DFT results

one Sc atom replacing an Si atom in the topmost plane of the CsCl-type RuSi(110) surface terminated by both Ru and Si by rev-vdW-DF2 -> Δz of Sc from the topmost clean-surface atoms (positive outward) 0.29 Å, Sc offset from the lattice site 0.29 Å, closest scandium–ruthenium contact distance 2.71 Å, closest scandium–silicon contact distance 2.88 Å, Bader charge on Sc 1.41 e, largest host-lattice atomic displacement u_max 0.17 Å
one Se atom on free-standing h-BN monolayer with a four-atom pore (one N plus its three neighbours removed) lined by 6 substitutional O, at the transition state for permeation by r2SCAN+rVV10 -> distance along the surface normal from the sheet mid-plane 0.04 Å, Bader charge on Se -0.03 e, magnetic moment of Se inside the projector-augmented-wave sphere 1.14 μB, shortest distance between the guest Se and the O atoms of the sheet 2.64 Å, shortest distance between the guest Se and the B atoms of the sheet 2.98 Å, max. atomic displacement (sheet) 0.53 Å
amorphous indium zinc oxide with an atomic In:Zn ratio of 1:5, Zn atom (neighbours O at 1.87, 1.94, 1.95 and 2.41 Å; nearest metal Zn at 2.58 Å; 2.34 Å from the defect) at an O vacancy (charge +2; the missing O was bonded to 1 In and 3 Zn; nearest metals Zn at 2.2 Å, In at 2.3 Å, Zn at 2.3 Å, Zn at 2.5 Å and Zn at 3.3 Å) by HSE06 ΔSCF on r2SCAN geometries (remark: not checked against measurements; a learned potential made the glass; without the cell's charged background, about 0.2 eV higher per unit of positive charge) -> XPS chemical shift ΔEb of the Zn 2p level relative to its mean in the defect-free film 0.55 eV
m-HfO₂, Lu–Lu defect pair (Lu_Hf–Lu_Hf), net magnetization 1 μB (q = -1), 0 μB (q = -2), metastable geometry for q = -2 by HISS (remark: one charge is never the lowest (negative U); the pair isn't bound at some charges; such values missed their lab check) -> vertical luminescence energy for conduction-band electron capture, initial defect charge -1 3.65 eV, vertical absorption energy for exciting an electron from the defect at charge -2 to the conduction band 6.39 eV
amorphous SiO₂ with an areal fluorine density of 4.1 atoms/nm², etch step (*O)3SiF + HF(g) + H2O(g) → (*O)2SiF2 + *OH + H2O(g) (HF breaking the Si-O back bond, with H2O as the proton's relay), 1.45 nm² slab cell, reaction at the Si with starting bonds of 1.56 Å to F and 1.61, 1.62 and 1.64 Å to O, of which the 1.64 Å one is cleaved by rev-vdW-DF2//r2SCAN+rVV10 (remark: not checked against measurements; one patch of a glass that a learned potential made; one site of one small amorphous model; the surface is metastable, as it has a lower form) -> ΔE_ads of the co-adsorbed reactant pair (negative if favorable) -1.00 eV, ΔE_rxn with reactants and products at infinite separation -1.17 eV, reaction energy from separated reactants to separated products at the most favorable site found -1.28 eV, energy of the adsorbed products relative to the separated reactants -1.77 eV, desorption energy E_des of the volatile product 0.60 eV
HBr-induced splitting of AlCl₂(H₂O)-PH₂ (AlP model cluster) at its Al–P bond under aqueous conditions, route starting with metal binding of the new group, in 1 M pre-associated etchant with 3 extra explicit solvent waters by r2SCAN-D4/SMD//B3LYP-D4 (remark: this method missed its lab check; includes the metal's uptake of water; the metal may hold too few waters) -> Gibbs energy ΔG of the post-reactive complex relative to the reactants at infinite separation (25 °C) -71.9 kJ mol⁻¹
zinc-blende Si₀.₅Ge₀.₅ [F4̄3m], vacancy–P defect pair (V_Si–P_Ge), ordered alloy, total magnetic moment 1 μB for q = 0 and 2 μB for q = -1 by r2SCAN (remark: the spin is unsure; such barriers missed their lab check, and real ones can be far lower) -> classical electron trapping barrier from configuration-coordinate potential energy curves, defect charge 0 before capture 0.36 eV, activation barrier for capture of an electron at charge 0, Marcus model 0.47 eV, Marcus activation energy for hole capture by the defect in charge state -1 0.11 eV
SiCl₃CH₃* dissociation into CH₃* + SiCl₃* on ScSi(010) with a mixed Sc/Si termination (c < a < b) by optB88-vdW//rev-vdW-DF2 (remark: not checked against measurements) -> reaction energy for separately adsorbed reactants and products -1.45 eV
breakdown of CHC already adsorbed on rhodium (100) into CH* and adsorbed C by harmonic transition-state theory on optB88-vdW//rev-vdW-DF2 (remark: the same calculation in rev-vdW-DF2 missed its lab check on barriers) -> log₁₀ of the forward rate constant kf (s⁻¹) at 200 °C 0.3, log₁₀ of the forward rate constant kf (s⁻¹) at 300 °C 2.5, log₁₀ of the forward rate constant kf (s⁻¹) at 400 °C 4.0, log10 of the backward rate constant in site⁻¹ s⁻¹ at 300 °C and unit coverages -4.1
O in-diffusion at Si/Ti-terminated Ti₅Si₃(0001), O coverage 4.2 nm⁻² (2 per cell), least strongly bound atom, lowest-energy adsorption site → lowest-energy subsurface site (depth ≤ 2.15 Å), others stay on the surface by BEEF-vdW on rescaled rev-vdW-DF2 geometries (remark: not checked against measurements; the saddle leads to a state with another adatom moved) -> overall activation barrier Ea (not ZPE-corrected) 1.24 eV
polar orthorhombic ZrO₂ (space group 29) with cation-site Ho at 6.25% and compensating O vacancies on 1.56% of the O sublattice, 0 GPa, one Zr₃₀Ho₂O₆₃ quasirandom supercell, lowest of the unconstrained ferroelectric switching paths found, 32 formula units by r2SCAN (remark: not checked against measurements) -> polarisation switching barrier 27.9 meV per formula unit
InN (P63mc) with Si on 6.25% of the In sites (2.0×10²¹ cm⁻³), periodic array of neutral dopants, at the undoped r2SCAN lattice, no spin-orbit coupling by LAK on r2SCAN geometries (remark: the same calculation in HSE06 missed its lab check) -> absorption-edge blueshift of the pristine host in the rigid-band approximation (RBA) at equivalent electron doping 2.276 eV, optical effective mass m*_opt from rigidly filling the undoped host's conduction band with as many electrons 0.556 mₑ, unscreened intraband plasma energy ħω_p of the dopant-free host with the Fermi level rigidly shifted to the same electron density 2.23 eV
one H atom captured in an O vacancy in a-InHfZnO_x (In:Hf:Zn = 3:1:2), site average, EF at the conduction-band edge, referenced to ½O₂ and ½H₂ by r2SCAN (remark: a learned potential made the glass; not checked against measurements; some of its traps are shallow in r2SCAN, and may ionise in a larger cell; at some sites another trap is over 1 eV lower) -> E_f (q = -1) 4.74 eV
amorphous In-Ga oxide (In:Ga = 1:2), O atom (bonded to 1 In and 2 Ga; 3.24 Å from the defect) at an O vacancy (charge 0; the missing O was bonded to 1 In and 2 Ga; nearest metals Ga at 1.7 Å, In at 1.8 Å, Ga at 2.4 Å, Ga at 3.4 Å and Ga at 3.4 Å) by r2SCAN (remark: not checked against measurements; a learned potential made the glass; it may ionize in a larger cell; with the core hole its sign may differ) -> initial-state contribution to the O 1s binding energy shift from the average over O atoms in the defect-free film 0.11 eV, initial-state oxygen 1s core-electron binding energy minus that of the same atom without the defect 0.04 eV
α-Al₂O₃, vacancy–Zn defect pair (V_O–Zn_Al), charge +2, spin 1/2, about C1 symmetry, nucleus: O with 3 Al at 1.84 to 2.03 Å and 1 Zn at 2.01 Å, 2.55 Å from the atom with the most spin by r2SCAN on HSE06 geometries (remark: the sign means little, as η is near 1) -> ¹⁷O quadrupole coupling constant -4.19 MHz
Cl diffusion along the coincidence interface of Mo(001) with TiN(001), commensurate 8:9 interface supercell, rotated 45°, TiN strained -0.7%/-0.7% by r2SCAN (remark: this method missed its lab check; an idealized interface) -> Cl–V pair migration energy along [010] (Mo sites) 2.20 eV, Cl–V pair migration energy along [1̄00] (Mo sites) 2.20 eV, migration activation energy Em of interstitial(cy) Cl parallel to [010] 2.15 eV, migration activation energy Em of interstitial(cy) Cl parallel to [1̄00] 2.15 eV